Compound & Symmetry & Method & Result \\
\hline
K2Cr(CO3)(PO4) & P2_1/m, #11 & r2SCAN+U & maximum sphere-projected spin moment 2.46 μB \\
La3SnTe2 & C2/c, #15 & r2SCAN+rVV10 & ωp 3.08 eV; root-mean-square Fermi velocity 5.82 ×10⁵ m/s; λ × ρ0 30.7 ×10⁻¹⁶ Ω m²; lowest free-carrier plasma energy 2.92 eV; ωp,max 3.20 eV; ρλ along the most favorable axis 28.6 ×10⁻¹⁶ Ω m² \\